Computed values

| Formula | System | Functional | Remark | Ru 3d5/2 BE (vs. EF, one-point calibration to experiment) [eV] | XPS chemical shift of Ru 3d5/2 from the substrate component [eV] | Initial-state term of ΔEB(Ru 3d5/2) relative to the substrate line [eV] | Final-state relaxation term in BE(Ru 3d5/2) − BE(substrate Ru 3d5/2) [eV] |
|---|---|---|---|---|---|---|---|
| bare Ru(0001) slab | surface Ru atom (bonded to H and 9 Ru, and to C of the adsorbate; level with the adsorbate-free surface's top heavy atom; one of 2 alike) beside the adsorbed product of the step ZnEt2 → ZnEt* + Et*, surface coverage 0.99 nm⁻² | r2SCAN ΔSCF on r2SCAN+rVV10 geometries | its lab check passed, but had no case like this; the product may have lower forms | 279.78 | -0.21 | -0.17 | -0.04 |